First-principles data

r2SCAN-D4/SMD//B3LYP-D4 with no outer waters predicts that [Hf(OH)₆]²⁻(aq) + C₂H₅NO₂(aq) ⇌ [Hf(C₂H₃NO₂)(OH)₄]²⁻(aq) + 2 H₂O (ligand, in any protonation state: acetohydroxamate) (remark: not checked against measurements, and ωB97M-V/SMD's mean absolute error on binding constants is 9.3 log units) has a log10 of the equilibrium constant at 25 °C of 6.3.
r2SCAN-D4/SMD//B3LYP-D4 with 12 explicit outer waters predicts that the substitution step from [RuO(OH)₄] + C₃H₄O₄ to [RuO₂(C₃H₃O₄)(OH)(H₂O)] + H₂O in water (ligand, in any protonation state: malonate) (remark: not checked against measurements, and ωB97M-V/SMD's mean absolute error on binding constants is 2.5 log units; a structure keeps a stray imaginary mode) has a log10 of the equilibrium constant at 25 °C of 3.1.
ωB97M-V/SMD//B3LYP-D4 with no outer waters gives the reaction [Hf(OH)₄(H₂O)₂] + C₉H₇NO ⇌ [Hf(C₉H₆NO)(OH)₃(H₂O)] + 2 H₂O in aqueous solution (ligand, in any protonation state: 8-hydroxyquinolinate) (remark: not checked against measurements, and ωB97M-V/SMD's mean absolute error on binding constants is 9.3 log units) a log10 of the equilibrium constant at 25 °C of 7.3 and a standard Gibbs energy of reaction at 25 °C of -41.5 kJ/mol.
LC-ωPBE-D3(BJ)/SMD//B3LYP-D4 with no outer waters predicts that [TiO(OH)₄]²⁻(aq) + C₂H₆O₂(aq) ⇌ [TiO(C₂H₄O₂)(OH)₂]²⁻(aq) + 2 H₂O (ligand, in any protonation state: ethylene glycol) (remark: not checked against measurements, and ωB97M-V/SMD's mean absolute error on binding constants is 9.3 log units) has a log10 of the equilibrium constant at 25 °C of 2.6.